W substituting for Sc at the Σ3 (112)[1-10] symmetric tilt grain boundary in L12 Al3Sc, 1.22 solute atoms per nm²; LAK + Landauer transport (remark: the same calculation in r2SCAN missed its lab check on pure metals' clean boundaries; may not be converged); specific resistance added to the clean boundary's 0.26 fΩ m²; specific resistance 2.04 fΩ m²; mean electron reflection probability 53.3 %; Landauer conductance per area 0.2617 ×10¹⁵ S/m²
interstitial O near the Al$_2$O$_3$/GaN(0001) interface, 5.4 Å into the GaN from interface 2, the N face, (000-1), of GaN against Al2O3, bonded to 4 Ga at charge +2, bonded to 2 Ga + 1 N at charge 0; HISS (remark: one site in one model; includes a wider rearrangement of the stack; the defect moves or rebonds away from this site; the same calculation in HSE06 missed its lab check); effective correlation energy U (charge +1) 0.36 eV
Ca-Ge co-doped h-BN-like GaN (12.5% Ca, 12.5% Ge of cation sites), constrained to be planar, fully relaxed, single Ga$_{36}$Ca$_6$Ge$_6$N$_{48}$ SQS; DFT (LDA) (remark: not checked against measurements); lattice constant a 3.375 Å; lattice constant c 4.581 Å
short-circuited TiC(111)/Pca2_1-ZrO$_2$(001)/TiC(111) heterostructure with each electrode terminated by its Ti plane, t$_{FE}$ = 8 cation layers, B1-TiC strained to the FE lattice, abrupt monodomain model, P vs. cubic fluorite; TASK on r²SCAN+rVV10 geometries (remark: the same calculation in HSE06 missed its lab check; the film became distorted at an interface); electron barrier (interface that the polarization points away from) 0.61 eV; electron barrier (interface that the polarization points toward) 0.45 eV; hole barrier (interface that the polarization points away from) 4.49 eV; hole barrier (interface that the polarization points toward) 4.66 eV
ruthenium (0001) bearing a complete H adlayer in the fcc positions, C atom (bonded to H and C, and to 2 Ru of the surface) of intact adsorbed C2H2, surface coverage 0.99 nm⁻²; r²SCAN ΔSCF on r²SCAN+rVV10 geometries (remark: at best metastable, as a reacted form is lower; a bond of the surface opens); core-level C 1s binding energy (from the Fermi level, calibrated to one measured line) 283.59 eV
alpha-Al2O3 [R-3c], W on Al's site, net spin 1 μB at charge -2 and 0 μB at charge -3; DFT (r2SCAN) (remark: one charge is never the lowest (negative U); a lower state was found; such values missed their lab check); relaxation energy (charge -2, from the geometry of charge -3) 1.68 eV; relaxation energy (charge -3, from the geometry of charge -2) 1.54 eV
OH adsorbed on bare IrO2(110), coverage 0.83 per nm², intact; vdW-DF2 (remark: the thin slab distorts); shortest bond from adsorbate O to surface Ir 1.97 Å
gaseous ClCN, name: cyanogen chloride; G0W0@ωB97X-D3(BJ)//ωB97X-D3(BJ) (remark: not checked against measurements); binding energy of occupied level 5 (counted from the highest, with levels of like energy grouped) 28.1 eV; binding energy of occupied level 6 (counted from the highest, with levels of like energy grouped) 29.8 eV
reaction Me-amd* → CH3NC(CH3)NCH2* + H* on Sc/Si-terminated ScSi(010) (axes c < a < b), Me-amd: N,N'-dimethylacetamidinate; r²SCAN+rVV10//rev-vdW-DF2 (remark: not checked against measurements); reaction energy (each species adsorbed separately) 0.49 eV
intermetallic RhAl [No. 221], vacancy-mediated migration of Ru, Rh-substitutional, in a pair with V_Rh, rich limits at Δμ$_i$ = 0 or zero vacancy formation energy, whichever is reached first, without other compounds; PBEsol on r²SCAN geometries (remark: the same calculation in r2SCAN missed its lab check; diffusion in real samples may be far faster); activation energy of diffusion with equilibrium vacancies (Rh-rich) 6.04 eV; activation energy of diffusion with equilibrium vacancies (Al-rich) 4.11 eV
intermetallic TaAl$_3$ [No. 139], D0₂₂, shear (001)/[010], all other stress components relaxed; RPBE (remark: past the first instability in r2SCAN); true shear stress (at 24.5% shear strain) 15.6 GPa; true shear stress (at 28% shear strain) 16.0 GPa; true shear stress (at 31.5% shear strain) 15.9 GPa
wurtzite GaN [No. 186], $\mathrm{Li_{Ga}}$–$\mathrm{Mn_{Ga}}$ complex, defect charge -1, Cs point symmetry; DFT (r2SCAN); mean distance from Li to 3 N neighbours (for the defect's Li) 2.001 Å; net spin moment 3 μB
hydroxylated monoclinic HfO$_2$(001) with 7.6 bridging OH per nm², recoil ejection of Hf from the surface, Hf bonded to 6 O atoms of the slab and 1.70 Å lower than the highest atom, initial velocity along the outward normal, 1.06 nm² supercell, T = 0 K; DFT (r2SCAN); mean length of its Hf-O bonds to the surface (before the kick) 2.09 Å; Bader charge of the kicked Hf (before the kick) 2.59 e; mean Bader charge of the O bonded to it (before the kick) -1.31 e
adsorbate-free MgO(100), ordered monolayer of the carboxylic acid C7H6O2 (R-COOH → RCOO* + H*, R = phenyl, H* on a surface anion); r²SCAN+rVV10 on rev-vdW-DF2 geometries (remark: this kind of calculation missed its lab check); packing density with the lowest energy per molecule (out of 3.25, 3.79 and 4.55) 3.79 molecules/nm²
SiC [No. 186], C_Si at an a-type edge threading dislocation, 4H polytype, b = 1/3⟨11-20⟩, line direction [0001], slip plane (1$\bar{1}$00), lowest-energy core found, defect spacing 10.1 Å along the line; DFT (r2SCAN); distance from C to its nearest atom (at the core, charge 0) 1.38 Å; Löwdin charge of C (at the core, charge 0) 0.08 e; distance of its best site from the core's centre (charge 0) 2.5 Å; excess Voronoi volume of its best site in the clean core (charge 0) 14.7 %
LiNbO3 [R3c], cleavage on the (10-10) plane, LiNbO3-type structure, a corrugated cut whose sides interlock by 0.24 Å, with O outermost on one side and Li and O on the other; PBEsol on rescaled r²SCAN geometries (remark: not checked against measurements); peak traction (in rigid separation, estimated at r2SCAN's peak opening) 35.4 GPa
cobalt silicide (CoSi$_2$) [No. 225], vacancy-mediated migration of Rh, Co-substitutional, in a pair with V_Co, rich limits at Δμ$_i$ = 0 or zero vacancy formation energy, whichever is reached first, without other compounds; RPBE on r²SCAN geometries (remark: the same calculation in r2SCAN missed its lab check; an upper bound; diffusion in real samples may be far faster); activation energy of diffusion with equilibrium vacancies (Co-rich) 4.25 eV; activation energy of diffusion with equilibrium vacancies (Si-rich) 3.01 eV
H$_3$PO$_4$ cleavage of the Si-O bond of Si(OH)$_3$-OSi(CH$_3$)$_3$, a cluster model of a silylated oxide or low-k film, in water, associative pathway, 3 additional explicit waters, etchant concentration 1 mol/L; LC-ωPBE-D3(BJ)/SMD//B3LYP-D4 (remark: this method missed its lab check; in ωB97M-V/SMD it lies below a neighboring minimum, so is no barrier from that side); Gibbs energy of the first transition state relative to the separated reactants (Si-O forms, 25 °C) 64.8 kJ/mol; Gibbs energy of the fifth transition state relative to the separated reactants (Si-O breaks, 25 °C) 72.2 kJ/mol
I substituting for one Si atom at a depth of 0.5 Å in Si/Ti-terminated C54-TiSi$_2$(131), I relaxes to an off-site position, axes chosen so that a < b < c; rev-vdW-DF2 (remark: this method missed its lab check on pure metals; metastable, as the impurity lies lower away from the site); substitution energy (I taken from gaseous HI minus ½ H2, Si returned to solid Si) -0.12 eV; segregation energy (from the like site 4.6 Å deep, negative if this site is favored) -2.13 eV
monoclinic ZrO$_2$ [No. 14], $\mathrm{Al_{Zr}}$–$\mathrm{Cl_{O}}$ complex, q = +1, S = 1/2, 3-fold coordinated O site with a mean Zr–O distance of 2.09 Å, approximate C1 symmetry; r²SCAN on HSE06 geometries (remark: this charge is never the stable one); net spin on all the Al atoms 0.00 electrons; net spin on all the Cl atoms 0.06 electrons; net spin on all the O atoms 0.98 electrons; net spin on all the Zr atoms -0.03 electrons
amorphous In-Ga-Zn oxide (In:Ga:Zn = 1:4:1), Ga atom (neighbours O at 1.87, 1.88, 1.94 and 2.22 Å; H at 1.73 Å; nearest metal Zn at 2.99 Å; 1.73 Å from the defect) at an O vacancy holding two H (charge +2; as one H on metal and a hydroxyl; the missing O was bonded to 1 In, 1 Ga and 1 Zn; nearest metals Ga at 2.0 Å, In at 2.2 Å, Zn at 2.2 Å, Ga at 3.2 Å and Ga at 3.8 Å); LAK ΔSCF on r²SCAN geometries (remark: not checked against measurements; a learned potential made the glass; without the cell's charged background, about 0.2 eV higher per unit of positive charge); core-level Ga 2p binding-energy shift (relative to its element's mean in the defect-free film) 0.49 eV
diffusion of Ta along the Σ11 (113)[1$\bar{1}$0] symmetric tilt GB in fcc Rh; RPBE (remark: the same calculation in r2SCAN missed its lab check); energy of the substitutional Ta above the most stable state of Ta there 0.00 eV; energy of the pair of substitutional Ta and a vacancy on Rh sites above the most stable state of Ta there 1.34 eV
aqueous oxidation of the Si(OH)F-Si back bond at an edge site of an H-capped Si10 cluster modelling silicon (100), by H$_2$O$_2$ with F⁻, multi-step oxidation pathway, 3 extra explicit waters, 1 mol L⁻¹ pre-associated etchant; ωB97M-V/C-PCM//B3LYP-D4 (remark: this method missed its lab check; the change with temperature is unreliable); log10 of the Eyring rate per bond in s⁻¹ (80 °C, 1 mol/L of preassociated etchant) 6.1
Ge-I, $\mathrm{C_{Ge}}$–$\mathrm{S_{Ge}}$ complex, at the measured lattice, charge 0, C3v symmetry, local vibrational mode: the 2nd highest of 2; RPBE; harmonic wavenumber (64-site cell, one k-point) 297 cm-1